Calculated properties

According to HSE06 on r²SCAN geometries, an In atom (bonded to 4 O; to 5 O without the defect; 2.47 Å from the defect) at an O vacancy (charge +2; the missing O was bonded to 4 In; nearest metals In at 2.0 Å, In at 2.5 Å, In at 2.9 Å, In at 3.0 Å and Zn at 3.2 Å) in amorphous InZnO_x (In/Zn = 5/1) (remark: such values missed their lab check, which had only other elements; a learned potential made the glass; includes a lasting rearrangement of the glass) has a ¹¹⁵In NQCC (C_Q) of 200 MHz.
According to HSE06 on r²SCAN geometries, an In atom (bonded to 5 O; 3.00 Å from the defect) at interstitial H (charge -1; as a hydroxyl; nearest metals Ga at 2.4 Å, In at 2.5 Å, In at 2.7 Å, In at 2.9 Å and In at 3.0 Å) in amorphous InGaO_x (In/Ga = 2/1) (remark: such values missed their lab check, which had only other elements; a learned potential made the glass; the structure isn't a minimum in HSE06; it may ionize in a larger cell; metals trap two of the electrons, and in HSE06 such forms are almost never as stable as charge +1) has a ¹¹⁵In NQCC (C_Q) of 345 MHz.